{"formula": "monoclinic Nb4Ta2C3As3", "sg": "C2/c, No. 15", "xc": "DFT-r2SCAN", "mean Bader charge (Ta) [e]": 1.66, "mean Bader charge (Nb) [e]": 1.47, "mean Bader charge (C) [e]": -1.91, "mean Bader charge (As) [e]": -1.15}
{"formula": "monoclinic NbAt4", "sg": "C2/m, No. 12", "xc": "r²SCAN+rVV10", "mean Bader charge (Nb) [e]": 1.36, "mean Bader charge (At) [e]": -0.34}
{"formula": "tetragonal Ga6NiY", "sg": "P4/mmm, No. 123", "xc": "DFT-r2SCAN", "mean Bader charge (Y) [e]": 1.65, "mean Bader charge (Ni) [e]": -0.61, "mean Bader charge (Ga) [e]": -0.17}
{"formula": "CaAu2Ga4", "sg": "Pnma", "xc": "DFT-r2SCAN", "mean Bader charge (Ca) [e]": 1.38, "mean Bader charge (Au) [e]": -1.24, "mean Bader charge (Ga) [e]": 0.28}
{"formula": "rhombohedral In2Cd3Se3S3", "sg": "R3, No. 146", "xc": "r²SCAN+rVV10", "mean Bader charge (Cd) [e]": 0.81, "mean Bader charge (In) [e]": 1.31, "mean Bader charge (Se) [e]": -0.78, "mean Bader charge (S) [e]": -0.91}
{"formula": "tetragonal CrRh2Ge", "sg": "I4/mmm, No. 139", "xc": "DFT-r2SCAN", "mean Bader charge (Rh) [e]": -0.59, "mean Bader charge (Cr) [e]": 0.98, "mean Bader charge (Ge) [e]": 0.20}
{"formula": "Pb3CdSe4", "sg": "R-3m", "xc": "r²SCAN+rVV10", "mean Bader charge (Pb) [e]": 0.95, "mean Bader charge (Cd) [e]": 0.88, "mean Bader charge (Se) [e]": -0.93}
{"formula": "Ta3VRu2", "sg": "Cmmm", "xc": "DFT-r2SCAN", "mean Bader charge (Ta) [e]": 0.77, "mean Bader charge (V) [e]": 0.35, "mean Bader charge (Ru) [e]": -1.33}
{"formula": "monoclinic Pd3HfSc", "sg": "C2/m, No. 12", "xc": "DFT-r2SCAN", "mean Bader charge (Sc) [e]": 1.58, "mean Bader charge (Hf) [e]": 1.65, "mean Bader charge (Pd) [e]": -1.08}
{"formula": "NaLiPdSe2", "sg": "Cmc21", "xc": "DFT-r2SCAN", "mean Bader charge (Na) [e]": 0.85, "mean Bader charge (Li) [e]": 0.90, "mean Bader charge (Pd) [e]": 0.01, "mean Bader charge (Se) [e]": -0.88}
{"formula": "orthorhombic SnSb", "sg": "Cmcm, No. 63", "xc": "r²SCAN+rVV10", "mean Bader charge (Sn) [e]": 0.22, "mean Bader charge (Sb) [e]": -0.22}
{"formula": "SrMn4S8", "sg": "R-3m", "xc": "DFT-r2SCAN", "mean Bader charge (Sr) [e]": 1.59, "mean Bader charge (Mn) [e]": 1.35, "mean Bader charge (S) [e]": -0.87}